{"compound": "Mg2In7", "space_group": "P-31m", "method": "r²SCAN", "absorptive part of the interband relative permittivity at 0.5 eV": 161, "absorptive part of the interband relative permittivity at 0.75 eV": 128, "absorptive part of the interband relative permittivity at 1 eV": 77, "absorptive part of the interband relative permittivity at 1.25 eV": 48, "absorptive part of the interband relative permittivity at 1.5 eV": 36, "absorptive part of the interband relative permittivity at 2 eV": 18}
{"compound": "Pd8GaSi2", "space_group": "C2/m", "method": "r²SCAN", "absorptive part of the interband relative permittivity at 3 eV": 11, "absorptive part of the interband relative permittivity at 5 eV": 5.9}
{"compound": "Y₂ZrInN", "space_group": "P4/mmm", "method": "r²SCAN", "absorptive part of the interband relative permittivity at 0.5 eV": 14, "absorptive part of the interband relative permittivity at 0.75 eV": 15, "absorptive part of the interband relative permittivity at 1 eV": 12, "absorptive part of the interband relative permittivity at 1.25 eV": 16, "absorptive part of the interband relative permittivity at 1.5 eV": 19, "absorptive part of the interband relative permittivity at 2 eV": 21}
{"compound": "ordered Hf₁.₅Ti₀.₅N", "space_group": "Amm2", "method": "r²SCAN", "absorptive part of the interband relative permittivity at 0.5 eV": 25, "absorptive part of the interband relative permittivity at 0.75 eV": 25, "absorptive part of the interband relative permittivity at 1 eV": 24, "absorptive part of the interband relative permittivity at 1.25 eV": 22, "absorptive part of the interband relative permittivity at 1.5 eV": 17, "absorptive part of the interband relative permittivity at 2 eV": 14}
{"compound": "Pt2Sb", "space_group": "C2/m", "method": "r²SCAN", "absorptive part of the interband relative permittivity at 0.5 eV": 94, "absorptive part of the interband relative permittivity at 0.75 eV": 60, "absorptive part of the interband relative permittivity at 1 eV": 39, "absorptive part of the interband relative permittivity at 1.25 eV": 31, "absorptive part of the interband relative permittivity at 1.5 eV": 26, "absorptive part of the interband relative permittivity at 2 eV": 21}
{"compound": "NiRhZnIn", "space_group": "F4̄3m", "method": "r²SCAN", "absorptive part of the interband relative permittivity at 3 eV": 7.2, "absorptive part of the interband relative permittivity at 5 eV": 8.7}
{"compound": "Ca₂PdAuP₂", "space_group": "P6̄m2", "method": "r²SCAN", "absorptive part of the interband relative permittivity at 0.5 eV": 0.21, "absorptive part of the interband relative permittivity at 0.75 eV": 15, "absorptive part of the interband relative permittivity at 1 eV": 15, "absorptive part of the interband relative permittivity at 1.25 eV": 8.3, "absorptive part of the interband relative permittivity at 1.5 eV": 6.6, "absorptive part of the interband relative permittivity at 2 eV": 9.2}
{"compound": "Sc₂RhSn", "space_group": "P4/mmm", "method": "r²SCAN", "absorptive part of the interband relative permittivity at 0.5 eV": 19, "absorptive part of the interband relative permittivity at 0.75 eV": 24, "absorptive part of the interband relative permittivity at 1 eV": 26, "absorptive part of the interband relative permittivity at 1.25 eV": 31, "absorptive part of the interband relative permittivity at 1.5 eV": 34, "absorptive part of the interband relative permittivity at 2 eV": 21}
{"compound": "SrMgAl4", "space_group": "P6/mmm", "method": "r²SCAN", "absorptive part of the interband relative permittivity at 3 eV": 12, "absorptive part of the interband relative permittivity at 5 eV": 3.7}
{"compound": "Sc₈PSe₄S₃", "space_group": "R3̄m", "method": "r²SCAN", "absorptive part of the interband relative permittivity at 3 eV": 3.1, "absorptive part of the interband relative permittivity at 5 eV": 8.4}
{"compound": "YRuGa5", "space_group": "P4/mmm", "method": "r²SCAN", "absorptive part of the interband relative permittivity at 3 eV": 17, "absorptive part of the interband relative permittivity at 5 eV": 8.5}
{"compound": "Gd₃Cu₄Sn₄", "space_group": "Immm", "method": "r²SCAN", "absorptive part of the interband relative permittivity at 0.5 eV": 31, "absorptive part of the interband relative permittivity at 0.75 eV": 23, "absorptive part of the interband relative permittivity at 1 eV": 18, "absorptive part of the interband relative permittivity at 1.25 eV": 20, "absorptive part of the interband relative permittivity at 1.5 eV": 23, "absorptive part of the interband relative permittivity at 2 eV": 19}
{"compound": "Ba₂PdAgAl₆", "space_group": "R3̄m", "method": "r²SCAN", "absorptive part of the interband relative permittivity at 0.5 eV": 26, "absorptive part of the interband relative permittivity at 0.75 eV": 29, "absorptive part of the interband relative permittivity at 1 eV": 35, "absorptive part of the interband relative permittivity at 1.25 eV": 36, "absorptive part of the interband relative permittivity at 1.5 eV": 26, "absorptive part of the interband relative permittivity at 2 eV": 24}
{"compound": "La₄NTeSe₂", "space_group": "Cmcm", "method": "r2SCAN+rVV10", "absorptive part of the interband relative permittivity at 0.5 eV": 39, "absorptive part of the interband relative permittivity at 0.75 eV": 26, "absorptive part of the interband relative permittivity at 1 eV": 20, "absorptive part of the interband relative permittivity at 1.25 eV": 8.4, "absorptive part of the interband relative permittivity at 1.5 eV": 5.7, "absorptive part of the interband relative permittivity at 2 eV": 3.8}
{"compound": "Ca₂MgPd₅Zn₂", "space_group": "P4/mbm", "method": "r²SCAN", "absorptive part of the interband relative permittivity at 0.5 eV": 50, "absorptive part of the interband relative permittivity at 0.75 eV": 46, "absorptive part of the interband relative permittivity at 1 eV": 31, "absorptive part of the interband relative permittivity at 1.25 eV": 24, "absorptive part of the interband relative permittivity at 1.5 eV": 19, "absorptive part of the interband relative permittivity at 2 eV": 12}
{"compound": "ordered Hf₀.₅Zr₀.₅Pd₂Zn", "space_group": "P4/mmm", "method": "r²SCAN", "absorptive part of the interband relative permittivity at 3 eV": 11, "absorptive part of the interband relative permittivity at 5 eV": 11}
{"compound": "CaAgIn₂", "space_group": "Cmcm", "method": "r²SCAN", "absorptive part of the interband relative permittivity at 3 eV": 13, "absorptive part of the interband relative permittivity at 5 eV": 3.6}
{"compound": "Sr2AgSn2", "space_group": "C2/m", "method": "r²SCAN", "absorptive part of the interband relative permittivity at 0.5 eV": 11, "absorptive part of the interband relative permittivity at 0.75 eV": 8.9, "absorptive part of the interband relative permittivity at 1 eV": 9.0, "absorptive part of the interband relative permittivity at 1.25 eV": 11, "absorptive part of the interband relative permittivity at 1.5 eV": 14, "absorptive part of the interband relative permittivity at 2 eV": 18}
{"compound": "BaAg2AlS4", "space_group": "I222", "method": "r²SCAN", "absorptive part of the interband relative permittivity at 3 eV": 0.61, "absorptive part of the interband relative permittivity at 5 eV": 4.9}
{"compound": "BaGaSn", "space_group": "P3m1", "method": "r²SCAN", "absorptive part of the interband relative permittivity at 3 eV": 14, "absorptive part of the interband relative permittivity at 5 eV": 7.8}
{"compound": "Mg₈Pt₂Ge", "space_group": "Immm", "method": "r²SCAN", "absorptive part of the interband relative permittivity at 3 eV": 13, "absorptive part of the interband relative permittivity at 5 eV": 4.1}
{"compound": "PtAu₄", "space_group": "I4/m", "method": "r²SCAN", "absorptive part of the interband relative permittivity at 3 eV": 10, "absorptive part of the interband relative permittivity at 5 eV": 5.0}
{"compound": "La₃IrIn", "space_group": "Cmmm", "method": "r²SCAN", "absorptive part of the interband relative permittivity at 0.5 eV": 66, "absorptive part of the interband relative permittivity at 0.75 eV": 49, "absorptive part of the interband relative permittivity at 1 eV": 36, "absorptive part of the interband relative permittivity at 1.25 eV": 26, "absorptive part of the interband relative permittivity at 1.5 eV": 24, "absorptive part of the interband relative permittivity at 2 eV": 18}
{"compound": "CoIrSb₂", "space_group": "P3̄m1", "method": "r²SCAN", "absorptive part of the interband relative permittivity at 0.5 eV": 80, "absorptive part of the interband relative permittivity at 0.75 eV": 47, "absorptive part of the interband relative permittivity at 1 eV": 30, "absorptive part of the interband relative permittivity at 1.25 eV": 24, "absorptive part of the interband relative permittivity at 1.5 eV": 19, "absorptive part of the interband relative permittivity at 2 eV": 14}